Simulation summary

Within PBEsol, AgF6Se [Fm-3m, No. 225] (keeping the AgTeF6 lattice) is found to have a frequency of the lowest Γ-point optical mode (negative values denote imaginary frequencies) of 72.84 cm-1.

Within LAK, Al2O5SSi2 [Cm, No. 8] is found to have a ΔH_mix relative to AlSiO3 (P-31m) and AlSiS3 (P-31m) of 78.69 meV/atom.

BaCa2S3 [P-3m1, No. 164] was studied in PET-OMat-S (machine-learned potential), where its V/N equals 26.6 Å^3/atom.

Within rigid-ion Morse (force field), rock-salt CaO [Fm-3m] (-1.5% uniaxial strain along [110]) is found to have a strain energy of 1.354 meV/atom and a uniaxial stress (tension positive) of -2.124 GPa.

AlInN2 [P-4m2] (+2% uniaxial strain along [100]) was studied in r²SCAN+D3(BJ), where its V/N equals 12.8 Å^3/atom.

CuGa3Sb2Se2 [P-4m2, No. 115] was studied in r²SCAN0, where its calculated bandgap equals 1.23 eV.

half-Heusler NbIrGe [F-43m] was studied in AM05+SOC, where its me* equals 0.22 mₑ.

Within HISS, AsIn6P3Sb2 [P3m1, No. 156] (-1.5% uniaxial deformation along [1-100]) is found to have a V/N of 28.2 Å^3/atom.

Within PBEsol, Ag2CdGeCl6 [R3] is found to have a bulk modulus B0 of 49 GPa.

AgScSe3Zn [Cm, No. 8] was studied in r²SCAN+D3(BJ), where its formation enthalpy equals -0.99 eV/atom.

Within PBEsol, Al2C3N6 [R-3c, No. 167] is found to have a frequency of the lowest Γ-point optical mode (negative values denote imaginary frequencies) of 82.19 cm-1, a mean high-frequency relative permittivity of 3.855, a long-wavelength refractive index n∞ averaged over polarisation directions of 1.963 and a Δn (ne − no) of 0.606.

CGa2Mn2Y [P4/mmm, No. 123] was studied in MACE-MPA-0 (machine-learned potential), where its elastic stiffness c44 equals 80.94 GPa, its polycrystalline Poisson's ratio ν (Hill average) equals 0.232, its polycrystalline longitudinal elastic wave velocity vl equals 5.773 km/s, its transverse wave speed cT in a polycrystalline solid equals 3.409 km/s and its Debye temperature from elastic constants equals 462.5 K.